Formula & Symmetry & System & Theory & Result \\
\hline
Ca$_2$La$_2$Mn$_2$O$_9$ & No. 150 & - & HSE06 & calculated electronic band gap 4.11 eV \\
AlV2O6F·2H2O & C2/m & - & HSE06 & calculated E$_g$ (direct) 4.45 eV \\
Mn(SeO$_3$)(SeO$_4$) & No. 147 & - & r2SCAN+U+rVV10 & mass per unit volume 4.22 g/cm^3; energy relative to competing phases 83 meV per atom \\
CuVO4 & C2/c & element: O & r2SCAN+U & surface V_O formation energy -0.90 eV \\
Ba2HfTaO6 & Fm-3m & - & r2SCAN & lowest intraband plasma frequency over all polarization directions 3.59 eV; highest Drude plasma frequency along any direction 3.59 eV; a-axis plasma energy ħω_p 3.59 eV; plasma frequency ω$_p$ along b 3.59 eV; plasma energy along the c direction 3.59 eV; √⟨v_F²⟩ 5.69 10⁵ m/s \\
CsLiO & Pnma & - & HSE06 & net magnetization 0.00 Bohr magnetons per atom \\
MgNiGe3O8 & R-3m & - & r2SCAN & volume 10.8 A^3/atom \\
MgTiN$_2$ & No. 123 & - & r2SCAN & volume 9.6 A^3/atom \\
Li$_7$CuGa$_8$Te$_{16}$ & No. 81 & - & r2SCAN & volume 29.6 A^3/atom \\
In2Mo4N3 & P-6m2 & - & r2SCAN & volume 13.2 A^3/atom \\
PdTiCl$_6$ & No. 43 & - & r2SCAN & calculated electronic band gap 1.42 eV \\
MoPd$_2$ & No. 10 & - & r2SCAN & bulk modulus B$_0$ 220 GPa \\